Computed values

With r2SCAN ΔSCF on r2SCAN+rVV10 geometries, we obtain for a surface Ga atom (bonded to 4 N; 2.7 Å below the surface's top heavy atom; one of 6 alike) of GaN(10$\bar{1}$0) with one NH$_{2}$ adsorbed at each top-layer Ga site and one H at each top-layer N site (remark: its lab check passed, but had no case like this; its calibration, in a metal, may not carry over) a core-level Ga 2p3/2 binding energy (from the vacuum level, calibrated to one measured line) of 1121.24 eV. Calculations on a surface Ga atom (bonded to 3 O; 2.5 Å below the adsorbate-free surface's top heavy atom) beside reacted Si2H6 (split into H3OSi (with O from the slab, with no bond to the surface) and SiH3 (on O)) on bare a-InGaZnO$_{4}$ (coverage 0.86 × 10¹⁴ cm⁻²) with r2SCAN ΔSCF on r2SCAN+rVV10 geometries (remark: its lab check passed, but had no case like this; one small patch, and a learned potential made the glass; its calibration, in a metal, may not carry over; other products may be lower) yield a core-level Ga 2p3/2 binding energy (from the vacuum level of the adsorbate-free surface, calibrated to one measured line) of 1122.88 eV.